- ScCuGa2 intermetallic in Cmcm: PET-OMAD-S (machine-learned potential) ΔHf -0.53 eV per atom
- PdAu2Sn3 intermetallic in R-3c: HSE ΔHf -0.31 eV per atom
- BeGeN2 in Pna2_1: PET-MAD-S 1.6 (machine-learned potential) ΔHf -0.79 eV per atom
- KAlTi2O6 (potassium aluminum titanium oxide) in C2/c: GGA-PBEsol ΔHf -2.95 eV per atom
- Li2BaAs2 in I4/mmm: GGA-PBEsol ΔHf -0.89 eV per atom
- In2Ga2AlAs3Sb2 in Cm: GGA-PBEsol ΔHf -0.18 eV per atom
- ZnIn4P4S in R3m: GGA-PBEsol ΔHf -0.30 eV per atom
- ZrTi2Fe2Cu intermetallic in I4mm: GGA-PBEsol ΔHf -0.25 eV per atom
- NaLi3PtO4 (sodium lithium platinum oxide) in Cm: MACE-MPA-0 (machine-learned potential) ΔHf -1.47 eV per atom
- InAl2As3 (indium aluminum arsenide) in Cc: SOGGA (remark: doubtful: it includes the strain energy of another functional's geometry) ΔHf -0.28 eV per atom
- MgPt3O8 (magnesium platinum oxide) in R-3m, ultrathin sheet, 1 layer: r2SCAN+D3(BJ) ΔHf -0.76 eV per atom
- Ba4Y4SbAs3 in Amm2: vdW-DF-C09 (remark: doubtful: it includes the strain energy of another functional's geometry) ΔHf -1.00 eV per atom
- SrCaMg4As2P2 in Cmmm: GGA-PBEsol ΔHf -0.79 eV per atom
- TaNb3O8F4 in Pmm2: SevenNet-0 (machine-learned potential) ΔHf -2.80 eV per atom
- Hf2NiAsP in P6_3/mmc: r2SCAN+rVV10 (remark: doubtful: it includes the strain energy of another functional's geometry) ΔHf -1.17 eV per atom
- SrV2O6 (strontium vanadium oxide) in C2/m: MS0 (remark: doubtful: it includes the strain energy of another functional's geometry) ΔHf -2.73 eV per atom
- Ta3NbN4 in Imm2: PET-MAD-S 1.6 (machine-learned potential) ΔHf -1.36 eV per atom
- TaNb3Fe12 intermetallic in Im-3m: OFR2 (remark: doubtful: it includes the strain energy of another functional's geometry) ΔHf 0.04 eV per atom
- Fe5Co6Ga intermetallic in Immm: r²SCAN (remark: doubtful: it includes the strain energy of another functional's geometry) ΔHf -0.24 eV per atom
- Sc5AsSe4 in Immm: rev-vdW-DF2 (remark: doubtful: it includes the strain energy of another functional's geometry) ΔHf -1.63 eV per atom
- HfZr3Mo4Si4 (hafnium zirconium molybdenum silicide) in Pm: HSE (remark: doubtful: it includes the strain energy of another functional's geometry) ΔHf -0.80 eV per atom
- Rb2IBrF2 in Cmcm: HSE ΔHf -1.89 eV per atom
- theta-CuGa2: HSE (remark: doubtful: it includes the strain energy of another functional's geometry) ΔHf -0.09 eV per atom
- Sr4Pd8InGa3 intermetallic in Fmm2: PET-OMat-S (machine-learned potential) ΔHf -0.69 eV per atom
- Hf2TiS4Se2 in P-3m1: r2SCAN+D3(BJ) ΔHf -1.65 eV per atom
- CsCrTe2 (cesium chromium telluride) in R-3m: r2SCAN+rVV10 (remark: doubtful: it includes the strain energy of another functional's geometry) ΔHf -0.80 eV per atom
- Ti2Ga5 in P4/mbm: PET-OMat-S (machine-learned potential) ΔHf -0.39 eV per atom
- CdHg4SeTe4 in Imm2: PET-OMAD-S (machine-learned potential) ΔHf -0.19 eV per atom
- CsRbAg6Te4 (cesium rubidium silver telluride) in C2/m: MACE-MPA-0 (machine-learned potential) ΔHf -0.39 eV per atom
- Au3TaS4 (gold tantalum sulfide) in P-43m: HSE ΔHf -0.42 eV per atom
- In2Al2PSb3 in Cm: HSE ΔHf -0.28 eV per atom
- LaAgZn2 intermetallic in Pnma: r2SCAN+SOC (remark: doubtful: it includes the strain energy of another functional's geometry) ΔHf -0.33 eV per atom